Simulation summary

HISS gives an O vacancy with added H near the interface of SiO2 on Si0.75Ge0.25(001) strained to Si (5.6 Å into the amorphous SiO2 from interface 1) (remark: one site in one model; one charge is only metastable; the same calculation in HSE06 missed its lab check) a transition level above valence band of Si0.75Ge0.25 (0/-1) of 1.92 eV.

HISS gives a vacancy on the Ge site near the interface of HfO₂/SiO₂ on Si₀.₇₅Ge₀.₂₅(001) pseudomorphic to Si (Si₀.₇₅Ge₀.₂₅ side of interface 4, 1.7 Å in, lower Si₀.₇₅Ge₀.₂₅ (001) face against SiO₂, 4 Si first neighbours) (remark: one site in one model; one charge is only metastable; includes a wider rearrangement of the stack; the defect moves or rebonds away from this site; the same calculation in HSE06 missed its lab check) a transition level above valence band of Si0.75Ge0.25 (0/-1) of 1.56 eV.